Compound & Space group & Method & Remark & Bulk over shear modulus & Longitudinal sound speed [km/s] & Transverse sound speed [km/s] & Mean sound speed [km/s] & Debye temperature [K] & Minimum lattice thermal conductivity [W/(m K)] \\
\hline
AgAu$_4$InMg$_2$ & R-3m & r2SCAN & metallic, and in good metals electrons carry most of the heat & 6.10 & 3.22 & 1.18 & 1.34 & 152 & 0.45 \\
BiIn$_3$La$_{12}$ & P4/mmm & r2SCAN & metallic, and in good metals electrons carry most of the heat & 1.66 & 3.05 & 1.77 & 1.96 & 182 & 0.36 \\
Ga$_2$Mg$_2$S$_5$ & P-3m1 & r2SCAN+rVV10 & - & 1.73 & 5.08 & 2.90 & 3.23 & 354 & 0.82 \\
hexagonal Li3Sb & P63/mmc & r2SCAN & - & 1.15 & 4.62 & 2.93 & 3.22 & 355 & 0.80 \\
CoFeTaZn & F-43m & r2SCAN & metallic, and in good metals electrons carry most of the heat & 1.78 & 5.06 & 2.87 & 3.19 & 403 & 1.1 \\
CuTi$_2$Zn$_5$ & I4/mmm & r2SCAN & metallic, and in good metals electrons carry most of the heat & 1.95 & 5.25 & 2.90 & 3.23 & 397 & 1.0 \\
MgN$_4$Ti$_3$ & Cmmm & r2SCAN & metallic, and in good metals electrons carry most of the heat & 1.31 & 10.4 & 6.41 & 7.07 & 993 & 2.9 \\
Ga$_5$LaPd$_2$ & Immm & r2SCAN & metallic, and in good metals electrons carry most of the heat & 2.42 & 4.38 & 2.26 & 2.53 & 285 & 0.71 \\
Ba3Pt2O9 & R-3c & r2SCAN & metallic, and in good metals electrons carry most of the heat & 2.33 & 4.15 & 2.17 & 2.43 & 297 & 0.80 \\
Ca3CoIrO6 & C2/c & r2SCAN+U & - & 2.53 & 5.76 & 2.93 & 3.28 & 427 & 1.2 \\
AsNi$_2$PSr$_2$ & P-6m2 & r2SCAN & metallic, and in good metals electrons carry most of the heat & 1.90 & 5.03 & 2.80 & 3.11 & 338 & 0.78 \\
BaSnGe3O9 & P-6c2 & r2SCAN & - & 2.45 & 5.76 & 2.96 & 3.32 & 398 & 1.1 \\